Simulation summary

wurtzite AlN [P63mc], Be on Al's site next to Be on Al's site; r²SCAN; minimum energy found with respect to the nearest pair for charge -2 and defect–defect distance 4.37 Å: -0.23 eV
wurtzite GaN [P63mc], C on Ga's site next to C on Ga's site; r²SCAN; minimum energy found with respect to the nearest pair for charge +2 and defect–defect distance 4.5 Å: 1.14 eV
monoclinic HfO2 [P21/c], Lu on Hf's site next to a vacancy of O; r²SCAN; minimum energy found with respect to the nearest pair for charge +1 and defect–defect distance 4.87 Å: 0.43 eV; minimum energy found with respect to the nearest pair for charge +1 and defect–defect distance 4.98 Å: 0.42 eV